First-principles data

According to r²SCAN+U, Sr10Cu5W4MoO30 (I4/m) has a size of the spin moment per copper atom with spin-orbit interaction included of 0.73 μB.